formula & symmetry & case & theory & remark & result \\
\hline
RuAl (ruthenium aluminide) & Pm$\bar{3}$m & sheared along [11$\bar{1}$] on (112), cell otherwise free to relax & r²SCAN & run without spin, though a magnetic state lies lower at the highest stress & change in volume when sheared to 1.4% strain 0.0 %; change in volume when sheared to 3.5% strain 0.1 %; change in volume when sheared to 7% strain 0.2 %; change in volume when sheared to 10.5% strain 0.5 %; change in volume when sheared to 14% strain 1.0 %; change in volume when sheared to 17.5% strain 1.6 % \\
NiAl (nickel monoaluminide) & Pm$\bar{3}$m & [111] tensile test at a constant confining pressure of 4 GPa, other stresses relaxed, stress and strain measured from the hydrostatically compressed state & r²SCAN & - & transverse strain perpendicular to the loading direction and to [1$\bar{1}$0] at 1% tensile strain -0.2 %; transverse strain perpendicular to the loading direction and to [1$\bar{1}$0] at 2.5% tensile strain -0.5 %; transverse strain perpendicular to the loading direction and to [1$\bar{1}$0] at 5% tensile strain -1.0 %; transverse strain perpendicular to the loading direction and to [1$\bar{1}$0] at 7.5% tensile strain -1.5 %; transverse strain perpendicular to the loading direction and to [1$\bar{1}$0] at 10% tensile strain -2.0 %; transverse strain perpendicular to the loading direction and to [1$\bar{1}$0] at 12.5% tensile strain -2.5 % \\
diamond cubic Si & Fd-3m & Sb on Si's site next to a vacancy of Si, in the lowest form on its migration path & GGA-PBEsol & a rival form or path lies close; the same calculation in r2SCAN missed its lab check & algebraically smallest eigenvalue of P$_{ij}$, the elastic dipole tensor, in the -1 charge state with E$_{F}$ at the valence-band edge (positive if the crystal expands) -21.2 eV; middle eigenvalue of the elastic dipole tensor, charge state -1, E$_{F}$ at the valence band maximum (positive for lattice expansion) -0.5 eV; largest principal value of the elastic dipole tensor in charge state -1 with the Fermi level at the VBM (positive for lattice expansion) -0.5 eV \\
polar Pca2₁ orthorhombic HfO$_{2}$ & - & polar-phase (111) in-plane lattice, ε$_{∥}$ = -1%, this phase in its lowest-energy epitaxial orientation & GGA-PBEsol & not checked against measurements & ΔE relative to the polar Pca2_1 film 0.0 meV per formula unit \\
[1$\bar{1}$00]-tilt (11$\bar{2}$3) symmetric grain boundary in hexagonal close-packed ruthenium & - & - & r²SCAN & - & largest interstitial void radius, measured to the nearest nucleus 2.09 angstrom \\
wurtzite gallium nitride & P6$_{3}$mc & point defect N$_{\mathrm{i}}$, charge 0, spin 1/2, about Cs symmetry, nucleus: Ga with 4 N at 1.90 to 1.93 Å, 1.9 Å from the atom with the most spin & DD-PBE0 on HSE06 geometries & the isotropic part lacks core polarization & A$_{iso}$(⁶⁹Ga) -70.7 MHz; ⁶⁹Ga anisotropic hyperfine parameter b (A∥ = a + 2b) -3.21 MHz \\
gas-phase reaction Ir(hfac)(cod) + H2 → IrH(cod) + Hhfac & - & cod: 1,5-cyclooctadiene, hfac: hexafluoroacetylacetonato & PBE0-D3(BJ) & not checked against measurements & enthalpy change of the reaction at 298 K 197.4 kJ mol⁻¹; molar reaction entropy Δ_rS_m at 298 K and 1 bar 91 J/(mol K) \\
CH$_{3}$CHCH/ScSi(010) (Sc/Si-terminated, axis convention c < a < b) & - & - & rev-vdW-DF2 & the program warned about an electronic state & d(C_ads–Sc_surf), shortest 2.33 angstrom; largest C-H bond length inside the adsorbate 1.12 angstrom; max. C-C bond length (adsorbate) 1.50 angstrom \\
Σ17(530)[001] STGB in fcc Ag & - & - & RPBE & not checked against measurements & work of separation of the interface 0.96 J m-2 \\
otherwise H-covered Ge(110) & - & reaction B2H6(g) → BH3* + BH3(g) (dissociative adsorption) at two bonded surface atoms (bare Ge and bare Ge), 1.36 nm² cell & RPBE//r2SCAN+rVV10 & r2SCAN+rVV10 missed its lab check on barriers; the products lie above the transition state; the saddle covers only part of the step & transition-state energy relative to the adsorbed state 0.47 eV; apparent activation energy (TS relative to the separated reactants) 0.66 eV; overall reaction barrier, maximum energy rise from any state to a subsequent state, including product desorption 1.25 eV \\
α-Al2O3 & R-3c & vacancy of Al next to interstitial H, in its lowest form at each charge & r²SCAN & the spin is unsure; the supercell may bias an open shell's anisotropy; not checked against measurements & lowest eigenvalue of the elastic dipole tensor in charge state 0 (positive for lattice expansion) 1.2 eV; intermediate eigenvalue of the elastic dipole tensor in charge state 0 (positive for lattice expansion) 4.3 eV; highest principal component of the elastic dipole tensor, P$_{max}$ (charge state 0, positive for expansion of the host) 6.5 eV \\
In-Ga-Zn oxide (amorphous, 5:1:6 metal atomic ratio) & - & H atom (neighbours Zn at 1.69 Å (which has 3 O), In at 1.95 Å (4 O); nearest O at 2.52 and 2.68 Å) at an O vacancy holding one H (charge +1; as H on metal; the missing O was bonded to 2 In and 2 Zn; nearest metals Zn at 2.2 Å, In at 2.2 Å, Zn at 2.6 Å, Zn at 2.6 Å and In at 2.7 Å) & r²SCAN & such values missed their lab check, which had only other elements; a learned potential made the glass & nuclear quadrupole coupling constant C_Q of ²H 0.040 MHz; EFG asymmetry parameter η 0.74 \\
O diffusion along the Σ5 (001) twist grain boundary in fcc Rh & - & - & RPBE & the same calculation in r2SCAN missed its lab check & ΔE$_{seg}$ (reference: most stable solute site in bulk Rh, negative = segregation favored) -1.27 eV \\
O–Xe pair (neutral atoms, isolated) & - & lowest-energy electronic solution found, vs. two non-interacting atoms & scalar-relativistic Hartree-Fock & not checked against measurements & pair interaction energy at an interatomic distance of 0.5 Å 873.0 eV; pair interaction energy at an interatomic distance of 0.6 Å 500.7 eV; pair interaction energy at an interatomic distance of 0.7 Å 307.5 eV; pair interaction energy at an interatomic distance of 0.8 Å 196.0 eV; pair interaction energy at an interatomic distance of 0.9 Å 124.1 eV; pair interaction energy at an interatomic distance of 1 Å 76.59 eV \\
OC(O)CC(O)CFO(a) → OC(O)CC(O)CO(a) + F(a) on the Cu(111) facet & - & - & r2SCAN+rVV10//rev-vdW-DF2 & the same calculation in rev-vdW-DF2 missed its lab check; a lower path, on which other bonds change too, may exist & forward activation barrier from the adsorbed reactant 1.26 eV \\
cluster of 6 Al atoms on adsorbate-free tetragonal W$_{2}$N(001) isostructural with β-Mo$_{2}$N & - & best structure from the search, no reaction with the substrate & RPBE & the same calculation in r2SCAN+rVV10 missed its lab check; the surface is metastable, as it has a lower form & binding energy per atom relative to isolated adatoms (positive = bound) -0.01 eV; detachment energy of one atom to an isolated adatom -0.32 eV; excess energy per atom relative to the bulk metal -0.46 eV; per-atom atomisation energy of the adsorbed cluster into gas-phase atoms, leaving the clean slab 3.62 eV; splitting energy into 4-atom + 2-atom adsorbed clusters -0.05 eV; splitting energy into 3-atom + 3-atom adsorbed clusters -0.29 eV \\
amorphous In-Ga-Zn oxide (In:Ga:Zn = 1:3:6) & - & O atom (bonded to 1 Ga and 3 Zn; 2.95 Å from the defect) at an O vacancy (charge 0; the missing O was bonded to 1 In and 2 Zn; nearest metals Zn at 1.6 Å, Zn at 1.7 Å, In at 1.9 Å, Zn at 3.0 Å and Zn at 3.0 Å) & r²SCAN & not checked against measurements; a learned potential made the glass; with the core hole its sign may differ & initial-state O 1s core-level binding energy shift relative to the O average in the defect-free film 0.59 eV; initial-state ΔBE(O 1s) vs. the same atom without the defect 0.09 eV \\
bare Mo(110) & - & Cl atom (in Cl3Ti; bonded to Ti, and to 2 Mo of the surface; Cl-Ti 2.48 Å, Cl-surface Mo 2.61 Å) of the adsorbed product of the step TiCl4 → TiCl3* + Cl*, coverage 0.89 per nm² & r2SCAN+rVV10 & the product may have lower forms & Δz above the uppermost heavy atom of the adsorbate-free surface 2.2 angstrom \\
gaseous HfCpCl3 & - & name: trichloro(cyclopentadienyl)hafnium & ωB97X-D3(BJ) & - & Hirshfeld partial charge on hafnium 0.56 e; cyclopentadienyl Hirshfeld charge q(Cp) 0.08 e; Hirshfeld partial charge on each chlorine atom -0.21 e \\
gas-phase negative ion formation via e⁻ + TiOI$_{2}$ → TiOI⁻ + I & - & - & B2GP-PLYP-D3(BJ)//ωB97X-D3(BJ) & not checked against measurements & E$_{th}$ (thermochemical, 0 K) 1.78 eV \\
amorphous In-Ga-Zn oxide (In:Ga:Zn = 2:1:3) & - & O atom (bonded to 2 In and 2 Zn at 1.98 to 2.21 Å) (the lower in coupling of 2 such), defect-free, quenched sample 2 & HSE06 on r2SCAN geometries & such values missed their lab check; a learned potential made the glass & ¹⁷O quadrupolar coupling constant C_Q -2.24 MHz \\
the gas-phase dissociative ionization e⁻ + MoO2Cl(OiPr) → MoO2Cl⁺ + OiPr + 2 e⁻ & - & - & r2SCAN-D4//ωB97X-D3(BJ) & not checked against measurements & E$_{th}$ (thermochemical, 0 K) 13.55 eV \\
reaction Ti(N(CH3)2)2Cl2(g) + 2 SiH3CH3(g) → TiSi2(s) + 2 CH3NCH2(g) + 2 H2(g) + 2 CH4(g) + 2 HCl(g) & - & - & ωB97M-V with measured sublimation enthalpies and rev-vdW-DF2's formation energy of the solid & this method missed its lab check & heat of reaction at 298 K (ΔH) 2.66 eV \\
low-k organosilicate glass (SiCOH) with a 1:1 CH3:Si ratio (Si$_{22}$C$_{22}$O$_{33}$H$_{66}$ supercell) & - & reaction Si-CH3 + NH3 → Si-NH2 + CH4 of one molecule with one Si-CH3 bond, at the saddle point for cleavage of one 1.84 Å bond selected for a low-lying TS, attacked Si coordinated to 3 O and 1 C, departing C to 3 H and 1 Si at 111°, 111° and 112° relative to that bond & r2SCAN+rVV10 & the glass is a bond-switching model & QTAIM charge of the attacked Si center 3.18 e; Bader charge q(C) of the leaving atom -0.50 e; Bader charge on the N atom of the molecule -1.52 e; partial charge (Bader) on the transferred H 0.46 e \\
low-density amorphous structure of InGaZnO$_{4}$ at 5.53 grams per cubic centimetre & - & O atom (bonded to 1 In, 1 Ga and 1 Zn; 2.74 Å from the defect) at an O vacancy (charge 0; the missing O was bonded to 1 In, 1 Ga and 2 Zn; nearest metals Ga at 1.6 Å, Zn at 1.8 Å, In at 2.2 Å, Zn at 2.6 Å and Ga at 3.5 Å) & r²SCAN & such values missed their lab check; a learned potential made the glass; the sign means little, as η is near 1 & ¹⁷O quadrupolar coupling constant C_Q 4.33 MHz; EFG asymmetry parameter η 0.96 \\
HfZrO$_{4}$ (HZO) & Pc & H$_{\mathrm{i}}$-F$_{\mathrm{O}}$ complex, polar orthorhombic phase, Hf and Zr in alternate (001) planes, charge +1, spin 1/2, on the O site with 1 Hf and 2 Zr at a mean 2.11 Å, about C1 symmetry, nucleus: Zr with 7 O at 2.07 to 2.21 Å, 3.34 Å from the atom with the most spin & HSE & hardly checked against measurements for such a metal; this charge is never the stable one; the orbital term is left out, and may be large; the isotropic part lacks core polarization & ⁹¹Zr anisotropic hyperfine coupling constant b (A∥ = a + 2b) -2.58 MHz \\
amorphous AlF3 & - & ligand transfer F* + Al(CH3)3 → CH3* + AlF(CH3)2, which hands CH3 to a top Al atom (originally bonded to 5 F), 1.39 nm² cell & r2SCAN+rVV10 & this method missed its lab check on barriers; a higher saddle may lie on the way; one site of one small amorphous model & ΔE‡ relative to the adsorbed state 0.16 eV; energy of the transition state relative to the isolated reactants -0.72 eV; energy barrier of the back reaction from the adsorbed products 0.79 eV; overall activation energy with desorption included, taken as the largest climb from any state to a later one 1.30 eV \\
the reaction CH3O* → CH3* + O* on Si-terminated NbSi2(10-12) & - & - & harmonic transition-state theory on r2SCAN+rVV10//rev-vdW-DF2 & the same calculation in rev-vdW-DF2 missed its lab check on barriers; the surface itself rearranges; a structure isn't fully relaxed & common logarithm of the rate constant of the back reaction in s⁻¹ per site, at 300 °C and unit coverages -10.4 \\
pristine Ir(111) & - & Cl atom (bonded to 3 Ir of the surface) of the adsorbed product of the step MoO2Cl2 → MoO2Cl* + Cl*, surface coverage 0.98 nm⁻² & RPBE ΔSCF on r2SCAN+rVV10 geometries & its lab check passed, but had no case like this; the product may have lower forms & Cl 2p3/2 core-level binding energy (CLBE, Fermi-level reference, aligned to one measured peak) 198.80 eV \\
CrB-type yttrium monosilicide & - & - & r2SCAN + Boltzmann transport & this method missed its lab check & phonon-limited electrical resistivity along a at 373 K 93.8 μΩ·cm; b-axis phonon-limited resistivity at 373 K 48.5 μΩ·cm; phonon-limited electrical resistivity along c at 373 K 15.3 μΩ·cm; ρ$_{ph}$,avg at 373 K (average over directions) 31.0 μΩ·cm \\
Al2Ti & Cmmm & randomly placed Al atoms on Ti sites, 6.2 per 100 lattice sites, or 19% of the Ti sites, atoms at rest, averaged over directions & LDA + Kubo-Greenwood on PBEsol geometries & not checked against measurements & residual electrical resistivity 107 μΩ·cm; residual electrical resistivity normalized by defect concentration 17 μΩ cm per % of sites \\
SiC (silicon carbide) & P6$_{3}$mc & 4H phase, stretched in the [2$\bar{1}$$\bar{1}$0] direction, transverse and shear stresses relaxed & r²SCAN & - & relative change in volume ΔV/V$_{0}$ under 30% tensile strain 17.0 %; relative change in volume ΔV/V$_{0}$ under 32.5% tensile strain 17.6 %; relative change in volume ΔV/V$_{0}$ under 35% tensile strain 18.1 %; relative change in volume ΔV/V$_{0}$ under 37.5% tensile strain 18.5 % \\